Crystal & Space group & Case & Functional & Substitution energy [eV] \\
\hline
B3Si & Imma & Bi substituting for Si (site 1 of 2), 1 in 16 & SOGGA & 2.7 \\
WBaN$_3$ & C2/m, #12 & N-site O (next to 1 N), on 1 of 18 sublattice sites & r2SCAN & -0.8 \\